crystal  space group  functional  states at Fermi level with spin-orbit coupling [per eV per atom]
orthorhombic ScPdAu  Cmcm  r2SCAN  0.54
hexagonal Ba2Au2SnP  P-6m2  r2SCAN  0.50
WMoCo6  P-6m2  r2SCAN  0.66
orthorhombic Sr3Au4Sb4  Immm  r2SCAN+rVV10  0.29
orthorhombic Pd3Au4In  Immm  r2SCAN  0.38
rhombohedral AuRhTe2  R-3m  r2SCAN+rVV10  0.19
trigonal AgRhIO6  P-31c  r2SCAN  0.33
orthorhombic MnPtCr2O8  Cmmm  r2SCAN+U  0.25